{"compound": "W3TaS2Se4Te2", "space_group": "No. 156", "system": "P3m1 order with 4% unlike pairs", "method": "MACE-MPA-0 (machine-learned potential)", "remark": "doubtful: it includes the strain energy of another functional's geometry", "energy relative to the P3m1 order with 0% unlike pairs [meV/atom]": -1.516}